DFT results

Sc3ZrN4 (Cmmm) (face: (2 0 1)) was studied in PBEsol, where its surface energy of the lowest termination of (201) equals 1.43 J/m² and its work function of the lowest termination of (201) equals 2.56 eV.

Ti3NbC4 (Cmmm) (face: (2 0 1)) was studied in r2SCAN+rVV10, where its surface energy of the lowest termination of (201) equals 1.93 J/m² and its work function of the lowest termination of (201) equals 4.08 eV.